Mo2S2Se4W (#8), under uniaxial strain of +2.4% in the [010] direction, other dimensions fixed
functional: HSE06+D3(BJ)
calculated E_g: 1.30 eV

SnI2 (R-3m)
functional: HSE06
calculated E_g: 2.35 eV
experiment: SnI2 (C2/m): band gap = 2.4 eV

BrCs3O4S (#215)
functional: MN15-L
calculated E_g: 2.35 eV

alpha-OPb, +0.8% uniaxial strain parallel to [100]
functional: r2SCAN+SOC
calculated E_g: 1.48 eV
experiment: unstrained OPb (tetragonal, P4/nmm): band gap = 1.9 eV (indirect)

GaInPSb (#156), [0001]–[1-100] shear strain: +6.75%
functional: HSE06
calculated E_g: 0.52 eV

NiAs-type AlP (#194)
functional: WC
calculated E_g: 0.00 eV
experiment: AlP (sphalerite, F-43m): band gap = 2.5 eV (298 K)

Br2PtTe (#11), using the PtTeCl2 cell parameters
functional: evGW@r2SCAN
calculated E_g: 1.97 eV

AgPt3 (#47)
functional: PBEsol
calculated E_g: 0.00 eV